{"formula": "ordered NaZnAs0.5Sb0.5", "sg": "P4mm, No. 99", "case": "neutral Na self-interstitial, 24-atom supercell, referenced to the pure elements", "xc": "PBEsol", "formation energy [eV]": 1.2}